DFT results

1. LiLuTe2(11-20) surface (P-3m1), 6.3 Å slab: TASK calculated E_gap 2.34 eV
2. cubic BaSnO3, calcium-on-tin substitution, 1 in every 8 substituted: B3LYP calculated largest eigenvalue gap in the neighborhood of the Fermi level 3.258 eV, calculated ε(lowest unoccupied) − ε(highest occupied) 0.000 eV [measured: undoped BaSnO3 (perovskite, Pm-3m): band gap = 3.1 eV]
3. FeCo5Ni2(100) surface (I4/mmm), 3.5 Å slab: r2SCAN+rVV10 (remark: doubtful: it includes the strain energy of another functional's geometry) γ_surf 2.70 J/m2
4. Rb2Co2NiS4(110) surface (Fmmm), 4.9 Å slab: r2SCAN+rVV10 γ_surf 0.82 J/m2
5. GaAlNP (Cm), neutral P vacancy (site 3 of 3), 36-atom cell, from the pure elements: HSE06 (remark: doubtful: it includes the strain energy of another functional's geometry) energy of formation 3.06 eV
6. Sc5Si3 (P63/mcm), arsenic-on-scandium substitution (8-fold site), 1 in every 20 substituted: r2SCAN+SOC mean density of states in a window of roughly ±0.4 eV centred on EF 0.620 states/eV per atom
7. LaRhP(110) surface (I41md), 5.8 Å slab: r2SCAN+SOC mean density of states in a window of roughly ±0.2 eV centred on EF 0.578 states/eV per atom
8. TaNb6(100) surface (I4/mmm), 8.2 Å slab: PBEsol vacuum work function 3.70 eV